Simulation summary

Crystal & Case & Functional & Result & lab value \\
\hline
A15 Ti₃Pd & - & r2SCAN & density 6.470 g/cc; mean nearest-neighbour (NN) spacing 2.596 Å; unit-cell edge length a 5.044 Å; mean nearest-neighbour (NN) distance of palladium for a coordination number of 12 2.820 Å & a = 5.055 Å (A15) \\
HfSSe & ultrathin sheet, bilayer, one layer rotated by 180°, Se directly above Hf & r2SCAN+D3(BJ) & computed bandgap 1.13 eV & - \\